Relaxed structures from a DFT study of Ru(cyclo[C(CHCH3)CHCHCHCH]) adsorbed on Ru/Si-terminated CsCl-type RuSi(110) precovered with 12.3 Si per nm²

They can include metastable forms and reference structures, such as a clean host or a free molecule. Learned potentials proposed many of the starting structures, and made any amorphous part.

A slab (C7H8Ru33Si44), relaxed in rev-vdW-DF2 with the first 32 atoms held:
92
Lattice="10.1525 0 0 -3.3842 9.5719 0 0 0 27.5" pbc="T T F"
Ru 0.846 1.196 6
Si 3.384 1.196 6
Ru 5.922 1.196 6
Si 8.46 1.196 6
Si 0 3.59 6
Ru 2.538 3.59 6
Si 5.076 3.59 6
Ru 7.614 3.59 6
Ru -0.846 5.982 6
Si 1.692 5.982 6
Ru 4.23 5.982 6
Si 6.768 5.982 6
Si -1.692 8.375 6
Ru 0.846 8.375 6
Si 3.384 8.375 6
Ru 5.922 8.375 6
Si 0 0 8.072
Ru 2.538 0 8.072
Si 5.076 0 8.072
Ru 7.614 0 8.072
Ru -0.846 2.393 8.072
Si 1.692 2.393 8.072
Ru 4.23 2.393 8.072
Si 6.768 2.393 8.072
Si -1.692 4.786 8.072
Ru 0.846 4.786 8.072
Si 3.384 4.786 8.072
Ru 5.922 4.786 8.072
Ru -2.538 7.179 8.072
Si 0 7.179 8.072
Ru 2.538 7.179 8.072
Si 5.076 7.179 8.072
Si 8.429 1.149 10.125
Ru 0.856 1.192 10.104
Si -0.025 3.544 10.135
Ru 2.542 3.599 10.122
Si 5.09 3.595 10.103
Si 1.651 5.943 10.139
Ru -0.864 6.001 10.147
Si -1.646 8.415 10.137
Ru 0.853 8.397 10.128
Ru 5.912 8.367 10.13
Si 3.421 1.229 10.171
Ru 5.949 1.207 10.215
Ru 7.577 3.62 10.152
Ru 4.296 5.954 10.189
Si 6.795 5.999 10.201
Si 3.369 8.354 10.179
Si 10.121 0.027 12.108
Ru 9.186 2.212 12.132
Si 1.689 2.372 12.148
Ru 2.603 0.114 12.212
Ru 4.267 2.625 12.202
Ru 0.735 4.635 12.18
Si 8.513 4.627 12.163
Si 3.292 4.843 12.187
Ru 2.432 7.081 12.161
Si -0.002 7.196 12.196
Si 5.135 7.151 12.195
Ru -2.46 7.382 12.234
Si 1.738 9.542 12.239
Si 6.764 2.492 12.298
Ru 4.19 9.362 12.337
Ru 6.141 4.991 12.524
Si 7.717 5.984 14.235
Si -2.301 8.895 14.174
Si 4.423 1.304 14.302
Si 7.634 1.379 14.301
Si 3.757 7.705 14.279
Si -0.194 1.364 14.413
Si 3.466 3.594 14.352
Si -0.118 5.315 14.433
Si 1.422 7.122 14.449
Si 1.097 3.354 14.473
Ru 5.884 2.991 14.594
Si 4.885 5.477 14.624
Si -0.052 8.957 14.595
C 7.149 6.203 16.129
C 5.843 5.409 16.298
H 7.075 7.271 16.373
C 6.364 3.991 16.583
C 5.547 2.853 16.802
C 8.164 5.416 16.883
H 4.481 3.055 16.967
C 7.742 4.134 17.028
H 5.244 5.794 17.149
H -1.013 5.805 17.177
H 5.427 0.757 17.325
H 7.082 1.388 17.283
H 8.334 3.318 17.442
C 6.045 1.64 17.547
H 5.999 1.812 18.639

A slab (C7H8Ru33Si44), relaxed in rev-vdW-DF2 with the first 32 atoms held:
92
Lattice="10.1525 0 0 -3.3842 9.5719 0 0 0 27.5" pbc="T T F"
Ru 0.846 1.196 6
Si 3.384 1.196 6
Ru 5.922 1.196 6
Si 8.46 1.196 6
Si 0 3.59 6
Ru 2.538 3.59 6
Si 5.076 3.59 6
Ru 7.614 3.59 6
Ru -0.846 5.982 6
Si 1.692 5.982 6
Ru 4.23 5.982 6
Si 6.768 5.982 6
Si -1.692 8.375 6
Ru 0.846 8.375 6
Si 3.384 8.375 6
Ru 5.922 8.375 6
Si 0 0 8.072
Ru 2.538 0 8.072
Si 5.076 0 8.072
Ru 7.614 0 8.072
Ru -0.846 2.393 8.072
Si 1.692 2.393 8.072
Ru 4.23 2.393 8.072
Si 6.768 2.393 8.072
Si -1.692 4.786 8.072
Ru 0.846 4.786 8.072
Si 3.384 4.786 8.072
Ru 5.922 4.786 8.072
Ru -2.538 7.179 8.072
Si 0 7.179 8.072
Ru 2.538 7.179 8.072
Si 5.076 7.179 8.072
Ru 0.829 1.201 10.148
Si 8.449 1.172 10.133
Ru 7.612 3.557 10.082
Ru -0.828 5.999 10.077
Si 3.356 8.333 10.148
Si -1.66 8.422 10.135
Ru 0.843 8.393 10.13
Ru 5.904 8.37 10.09
Si 3.424 1.248 10.165
Ru 5.943 1.175 10.156
Si -0.074 3.596 10.198
Ru 2.497 3.597 10.158
Si 5.107 3.624 10.202
Si 1.652 5.945 10.181
Ru 4.248 5.95 10.16
Si 6.856 5.985 10.211
Si 5.143 7.128 12.115
Ru -2.464 7.367 12.146
Ru 2.643 0.129 12.224
Ru 9.175 2.221 12.244
Si 1.694 2.395 12.21
Ru 4.334 2.508 12.205
Si 6.743 2.501 12.153
Si 3.318 4.793 12.207
Ru 6.102 4.897 12.242
Si -0.05 7.096 12.157
Ru 2.453 7.116 12.196
Ru 4.217 9.383 12.229
Si -3.379 9.564 12.186
Si 1.731 9.559 12.202
Ru 0.662 4.665 12.289
Si 8.387 4.436 13.075
Si 7.68 1.282 14.206
Si 4.056 7.942 14.224
Si 3.869 0.2 14.434
Si 3.766 3.807 14.421
Si 5.17 5.78 14.368
Si -1.915 9.214 14.361
Si -0.078 1.577 14.499
Si 1.324 3.626 14.53
Si 0.441 5.855 14.507
Si -1.787 6.831 14.45
Si 1.785 7.762 14.53
Si 5.324 2.043 14.867
Ru 7.204 4.978 15.126
H 8.574 2.607 16.709
C 5.646 2.232 16.802
C 7.93 3.474 16.831
C 6.505 3.433 16.932
C 8.373 4.812 17.042
H 6.233 1.333 17.062
C 6.068 4.787 17.138
H -0.744 5.138 17.102
C 7.215 5.635 17.243
H 3.699 3.103 17.297
H 5.039 5.104 17.29
H 3.78 1.344 17.483
H 7.21 6.692 17.5
C 4.353 2.274 17.614
H 4.563 2.405 18.688

A slab (C7H8Ru33Si44), relaxed in rev-vdW-DF2 with the first 32 atoms held:
92
Lattice="10.1525 0 0 -3.3842 9.5719 0 0 0 27.5" pbc="T T F"
Ru 0.846 1.196 6
Si 3.384 1.196 6
Ru 5.922 1.196 6
Si 8.46 1.196 6
Si 0 3.59 6
Ru 2.538 3.59 6
Si 5.076 3.59 6
Ru 7.614 3.59 6
Ru -0.846 5.982 6
Si 1.692 5.982 6
Ru 4.23 5.982 6
Si 6.768 5.982 6
Si -1.692 8.375 6
Ru 0.846 8.375 6
Si 3.384 8.375 6
Ru 5.922 8.375 6
Si 0 0 8.072
Ru 2.538 0 8.072
Si 5.076 0 8.072
Ru 7.614 0 8.072
Ru -0.846 2.393 8.072
Si 1.692 2.393 8.072
Ru 4.23 2.393 8.072
Si 6.768 2.393 8.072
Si -1.692 4.786 8.072
Ru 0.846 4.786 8.072
Si 3.384 4.786 8.072
Ru 5.922 4.786 8.072
Ru -2.538 7.179 8.072
Si 0 7.179 8.072
Ru 2.538 7.179 8.072
Si 5.076 7.179 8.072
Ru 5.942 1.197 10.107
Si 5.089 3.605 10.14
Ru 7.623 3.6 10.123
Ru -0.858 5.991 10.135
Si 1.683 5.972 10.142
Ru 4.226 5.955 10.132
Si 6.78 5.996 10.138
Si 3.364 8.349 10.115
Ru 0.861 8.373 10.12
Ru 5.918 8.384 10.092
Ru 0.864 1.207 10.185
Si 3.418 1.218 10.168
Si 8.463 1.196 10.15
Ru 2.508 3.598 10.205
Si -1.676 8.39 10.164
Si -0.012 3.579 10.25
Si 5.051 7.194 12.095
Ru 2.637 0.007 12.22
Si 10.143 0.014 12.191
Ru 4.368 2.478 12.175
Si 6.783 2.468 12.189
Si 8.409 4.781 12.229
Ru 5.98 4.862 12.214
Ru 2.503 7.143 12.213
Si -0.029 7.231 12.246
Ru 7.575 7.258 12.177
Ru 4.201 9.485 12.152
Si 1.723 9.562 12.172
Si 1.847 2.311 12.274
Ru 9.185 2.307 12.264
Si 3.292 4.78 12.283
Ru 0.708 4.901 12.267
Si 7.597 1.112 14.248
Si 1.066 3.396 14.217
Si 4.077 8.032 14.25
Si 4.54 4.226 14.309
Si 5.913 6.315 14.253
Si -0.025 5.866 14.4
Si -1.868 9.447 14.429
Si 3.866 0.178 14.511
Si 5.337 2.04 14.492
Si 1.678 7.68 14.524
Si -0.259 1.563 14.601
Ru 2.352 5.312 14.648
Si -2.054 7.089 14.586
C 2.177 4.649 16.767
H 2.637 2.534 16.881
C 2.668 5.994 16.853
H 1.107 4.548 16.978
C 1.824 7.2 17.022
H 4.054 3.585 17.08
H 4.899 5.793 17.089
C 4.018 6.431 17.12
H 0.736 7.174 17.085
C 2.982 3.491 17.301
C 4.003 7.783 17.413
C 2.648 8.252 17.386
H 4.874 8.394 17.643
H 2.326 9.273 17.589
H 2.866 3.438 18.399

A slab (C7H8Ru33Si44), relaxed in rev-vdW-DF2 with the first 32 atoms held:
92
Lattice="10.1525 0 0 -3.3842 9.5719 0 0 0 27.5" pbc="T T F"
Ru 0.846 1.196 6
Si 3.384 1.196 6
Ru 5.922 1.196 6
Si 8.46 1.196 6
Si 0 3.59 6
Ru 2.538 3.59 6
Si 5.076 3.59 6
Ru 7.614 3.59 6
Ru -0.846 5.982 6
Si 1.692 5.982 6
Ru 4.23 5.982 6
Si 6.768 5.982 6
Si -1.692 8.375 6
Ru 0.846 8.375 6
Si 3.384 8.375 6
Ru 5.922 8.375 6
Si 0 0 8.072
Ru 2.538 0 8.072
Si 5.076 0 8.072
Ru 7.614 0 8.072
Ru -0.846 2.393 8.072
Si 1.692 2.393 8.072
Ru 4.23 2.393 8.072
Si 6.768 2.393 8.072
Si -1.692 4.786 8.072
Ru 0.846 4.786 8.072
Si 3.384 4.786 8.072
Ru 5.922 4.786 8.072
Ru -2.538 7.179 8.072
Si 0 7.179 8.072
Ru 2.538 7.179 8.072
Si 5.076 7.179 8.072
Ru 2.527 3.585 10.147
Si 1.673 5.949 10.136
Ru -0.852 5.985 10.129
Ru 4.243 5.975 10.104
Si 3.365 8.337 10.13
Ru 0.846 8.394 10.124
Ru 5.924 8.387 10.136
Ru 0.836 1.203 10.171
Si 3.411 1.232 10.18
Ru 5.921 1.194 10.164
Si 8.462 1.179 10.164
Si -0.035 3.574 10.171
Si 5.095 3.635 10.175
Ru 7.628 3.582 10.154
Si 6.798 6.009 10.156
Si -1.662 8.407 10.17
Si 6.776 2.301 12.101
Ru 2.493 7.101 12.138
Si 0.013 7.159 12.142
Ru 2.623 0.077 12.232
Si 1.729 2.387 12.185
Ru 0.72 4.697 12.222
Si 3.339 4.807 12.192
Ru 5.959 4.906 12.191
Si 5.12 7.126 12.156
Ru -2.491 7.243 12.223
Si 6.772 9.551 12.2
Ru 9.198 2.241 12.303
Ru 4.291 2.538 12.272
Si 8.4 4.761 12.312
Ru 4.178 9.42 12.263
Si 1.702 9.552 12.252
Si 3.969 7.837 14.25
Si 7.801 1.236 14.255
Ru 6.606 3.255 14.27
Si 4.997 5.538 14.449
Si -1.961 9.027 14.368
Si 1.043 3.514 14.47
Si 3.39 3.747 14.548
Si 0.189 5.681 14.493
Si -1.982 6.65 14.539
Si 1.678 7.476 14.459
Si 0.369 9.424 14.516
Si -0.047 1.382 14.599
Si 4.753 1.933 14.637
C 7.657 4.216 15.924
H 8.691 3.871 15.993
C 7.354 5.711 15.996
C 5.834 5.72 16.206
C 6.592 3.498 16.542
H 5.438 6.625 16.69
C 5.527 4.434 16.922
H 7.862 6.129 16.895
H 6.739 2.543 17.047
C 4.435 4.197 17.684
H 3.757 5.037 17.875
H 4.754 2.079 18.017
H 3.05 2.582 18.005
C 4.067 2.887 18.305
H 4.061 2.949 19.406

A slab (C7H8Ru33Si44), relaxed in rev-vdW-DF2 with the first 32 atoms held:
92
Lattice="10.1525 0 0 -3.3842 9.5719 0 0 0 27.5" pbc="T T F"
Ru 0.846 1.196 6
Si 3.384 1.196 6
Ru 5.922 1.196 6
Si 8.46 1.196 6
Si 0 3.59 6
Ru 2.538 3.59 6
Si 5.076 3.59 6
Ru 7.614 3.59 6
Ru -0.846 5.982 6
Si 1.692 5.982 6
Ru 4.23 5.982 6
Si 6.768 5.982 6
Si -1.692 8.375 6
Ru 0.846 8.375 6
Si 3.384 8.375 6
Ru 5.922 8.375 6
Si 0 0 8.072
Ru 2.538 0 8.072
Si 5.076 0 8.072
Ru 7.614 0 8.072
Ru -0.846 2.393 8.072
Si 1.692 2.393 8.072
Ru 4.23 2.393 8.072
Si 6.768 2.393 8.072
Si -1.692 4.786 8.072
Ru 0.846 4.786 8.072
Si 3.384 4.786 8.072
Ru 5.922 4.786 8.072
Ru -2.538 7.179 8.072
Si 0 7.179 8.072
Ru 2.538 7.179 8.072
Si 5.076 7.179 8.072
Ru 0.832 1.19 10.129
Si 3.422 1.241 10.134
Ru 2.509 3.604 10.116
Si 1.65 5.947 10.145
Ru -0.874 6.002 10.145
Ru 4.25 5.98 10.12
Si 3.363 8.34 10.14
Ru 0.846 8.398 10.107
Ru 5.97 1.177 10.164
Si 8.458 1.17 10.159
Si -0.043 3.557 10.172
Si 5.095 3.631 10.177
Ru 7.607 3.596 10.156
Si 6.796 5.996 10.207
Si -1.659 8.4 10.176
Ru 5.943 8.364 10.156
Ru 4.284 2.506 12.145
Si 3.336 4.825 12.148
Ru 2.461 7.117 12.129
Si 5.111 0.002 12.207
Ru 2.646 0.123 12.176
Ru 9.214 2.205 12.231
Si 1.693 2.381 12.154
Si 6.71 2.405 12.229
Ru 0.72 4.671 12.215
Si 0.017 7.135 12.155
Si 5.134 7.134 12.174
Si -3.351 9.557 12.204
Si 8.42 4.611 12.331
Ru 5.942 4.913 12.256
Ru 4.192 9.376 12.301
Ru -2.415 7.306 12.356
Si 7.863 1.115 14.295
Ru 7.375 3.409 14.274
Si 3.461 3.724 14.3
Si 3.864 7.776 14.259
Si -1.922 8.981 14.266
Si 3.818 0.137 14.423
Si 8.02 5.99 14.449
Si 1.556 7.588 14.43
Si 0.033 1.388 14.473
Si 1.136 3.512 14.499
Si 4.925 5.57 14.474
Si 0.185 5.623 14.558
Si 5.163 2.203 14.772
C 5.884 5.337 16.127
C 6.456 3.913 16.244
C 7.153 6.198 16.219
H 7.016 7.256 16.473
C 5.512 2.761 16.6
H 6.978 1.18 16.994
C 7.726 4.07 16.953
C 8.086 5.391 17.031
H 5.203 5.554 16.983
H 4.594 3.15 17.081
H 8.291 3.242 17.383
C 6.1 1.655 17.467
H -1.151 5.778 17.481
H 5.352 0.865 17.636
H 6.417 2.04 18.45
